Simulation summary

MgAl₂Se₂S₂ [#3]
functional: r²SCAN
mean distance from Se to its 3 nearest neighbours: 2.458 Å
mean distance from S to its 3 nearest neighbours: 2.334 Å

SbScSeSTe [#8]
functional: r²SCAN+D3(BJ)
mean distance from Se to its 3 nearest neighbours: 2.695 Å
mean distance from S to its 3 nearest neighbours: 2.618 Å

ordered In₀.₅Ga₀.₅S₀.₂₅Se₀.₇₅ [#6]
functional: r²SCAN+D3(BJ)
mean distance from Se to its 3 nearest neighbours: 2.549 Å

HfSnPtSeS₅ [#1]
functional: r²SCAN+rVV10
mean distance from Se to its 3 nearest neighbours: 2.638 Å

Cs₃Bi₃Se₅S [#8]
functional: r²SCAN
mean distance from Se to its 3 nearest neighbours: 2.981 Å
mean distance from S to its 3 nearest neighbours: 2.877 Å

MgIn2Se2Te2 [C2]
functional: r²SCAN
mean distance from Se to its 3 nearest neighbours: 2.619 Å

Zn2SnTe3Se [Cm]
functional: r²SCAN
mean distance from Se to its 3 nearest neighbours: 2.526 Å
mean distance from Te to its 3 nearest neighbours: 2.697 Å

WMo₂SSe₅ [#8]
functional: r²SCAN+rVV10
mean distance from Se to its 3 nearest neighbours: 2.527 Å

Hf2TeSe3 [Cm]
functional: r²SCAN+D3(BJ)
mean distance from Se to its 3 nearest neighbours: 2.669 Å
mean distance from Te to its 3 nearest neighbours: 2.877 Å

ordered WSe₀.₇₅S₀.₇₅Te₀.₅ [#1]
functional: r²SCAN+D3(BJ)
mean distance from Se to its 3 nearest neighbours: 2.531 Å

SbN2SeS [C2/m]
functional: r²SCAN+D3(BJ)
mean distance from Se to its 3 nearest neighbours: 2.751 Å
mean distance from S to its 3 nearest neighbours: 2.644 Å

BiSbSSe₂ [#8]
functional: r²SCAN+D3(BJ)
mean distance from Se to its 3 nearest neighbours: 2.854 Å

MgZnGeSe₃S [#1]
functional: GGA-PBEsol
mean distance from Se to its 3 nearest neighbours: 2.475 Å

Hf₂ZrSe₆ [#8]
functional: r²SCAN
mean distance from Se to its 3 nearest neighbours: 2.672 Å

Cd2SnSeS3 [Cm]
functional: r²SCAN
mean distance from Se to its 3 nearest neighbours: 2.614 Å
mean distance from S to its 3 nearest neighbours: 2.505 Å

Ag4Se3S [Pm]
functional: r²SCAN
mean distance from Se to its 3 nearest neighbours: 2.560 Å
mean distance from S to its 3 nearest neighbours: 2.474 Å

Li₂SrSnTeSe₃ [#8]
functional: r²SCAN
mean distance from Se to its 3 nearest neighbours: 2.590 Å
mean distance from Te to its 3 nearest neighbours: 2.783 Å

Rb2YScSe3S [Pm]
functional: HSE
mean distance from Se to its 3 nearest neighbours: 2.811 Å
mean distance from S to its 3 nearest neighbours: 2.722 Å

CsBiSeS [Cm]
functional: r²SCAN
mean distance from Se to its 3 nearest neighbours: 2.974 Å
mean distance from S to its 3 nearest neighbours: 2.875 Å

ordered WNbS₂Te₁.₅Se₀.₅ [#6]
functional: r²SCAN+rVV10
mean distance from Se to its 3 nearest neighbours: 2.593 Å
mean distance from Te to its 3 nearest neighbours: 2.746 Å

WMo2STe2Se3 [Cm]
functional: r²SCAN+rVV10
mean distance from Se to its 3 nearest neighbours: 2.532 Å
mean distance from Te to its 3 nearest neighbours: 2.712 Å

ordered GaSe₀.₅S₀.₅ [#1]
functional: r²SCAN+D3(BJ)
mean distance from Se to its 3 nearest neighbours: 2.449 Å

HfZr₂Se₅S [#8]
functional: r²SCAN+D3(BJ)
mean distance from Se to its 3 nearest neighbours: 2.682 Å
mean distance from S to its 3 nearest neighbours: 2.554 Å

ZnInAlSe₃S [#1]
functional: HSE
mean distance from Se to its 3 nearest neighbours: 2.491 Å